PET-MAD-S 1.6 (machine-learned potential) predicts that LaYSc$_2$Au$_4$Ga$_4$ [C2/m] has a bulk modulus of 87 GPa.